DFT (r2SCAN) gives an O atom (neighbours Ga at 1.77 Å (which has 4 O), Ga at 1.79 Å (4 O); 2.09 Å from the defect) at an O vacancy (charge +2; the missing O was bonded to 3 Ga; nearest metals Ga at 1.6 Å, Ga at 2.2 Å, Ga at 2.6 Å, Ga at 3.3 Å and Ga at 3.4 Å) in amorphous gallium-zinc oxide (5:1 Ga:Zn) (remark: not checked against measurements; a learned potential made the glass; includes a lasting rearrangement of the glass; without the cell's charged background, about 0.2 eV higher per unit of positive charge; with the core hole its sign may differ) an initial-state chemical shift of the O 1s binding energy from its mean in the defect-free film of -0.21 eV and an initial-state ΔBE(O 1s) vs. the same atom without the defect of -0.67 eV.

DFT (r2SCAN) predicts that an O atom (bonded to 3 In and 1 Zn; 2.97 Å from the defect) at interstitial H (charge -1; as a hydroxyl; nearest metals Zn at 2.2 Å, Zn at 2.4 Å, Zn at 2.5 Å, In at 2.7 Å and In at 2.7 Å) in amorphous indium-zinc oxide (1:2 In:Zn) (remark: not checked against measurements; a learned potential made the glass; metals trap two of the electrons, and in HSE06 such forms are almost never as stable as charge +1; includes a lasting rearrangement of the glass; without the cell's charged background, about 0.2 eV higher per unit of positive charge; with the core hole its sign may differ) has an initial-state chemical shift of the O 1s binding energy from its mean in the defect-free film of 0.21 eV and an initial-state ΔBE(O 1s) vs. the same atom without the defect of 0.28 eV.